Q: What does r2SCAN meta-GGA give for AlTi5Te2 (No. 140)?
A: The log moment slope with log volume is 3.10 and the hydrostatic bulk modulus is 122 GPa.

Q: What does r2SCAN meta-GGA give for Ru3FeV2 (No. 123)?
A: The log moment slope with log volume is 1.87 and the hydrostatic bulk modulus is 245 GPa.

Q: What does r2SCAN meta-GGA give for Pt9Pd2Cr (No. 123)?
A: The log moment slope with log volume is 0.95 and the hydrostatic bulk modulus is 245 GPa.

Q: What does r2SCAN meta-GGA give for MnV2Ti2 (No. 139)?
A: The log moment slope with log volume is 3.64 and the hydrostatic bulk modulus is 107 GPa.

Task: estimate the r2SCAN meta-GGA result for TiZr3N (No. 12).
Answer: log moment slope with log volume 2.67 and hydrostatic bulk modulus 111 GPa

Task: estimate the r2SCAN+rVV10 result for Y3SbS (No. 63).
Answer: log moment slope with log volume 3.14 and hydrostatic bulk modulus 75.5 GPa

Q: What does r2SCAN+U give for BaFe2IrO8 (No. 12)?
A: The log moment slope with log volume is 0.28 and the hydrostatic bulk modulus is 105 GPa.

Q: What does r2SCAN meta-GGA give for Mn3Ga2Al2 (C2/m)?
A: The log moment slope with log volume is 0.92 and the hydrostatic bulk modulus is 98.5 GPa.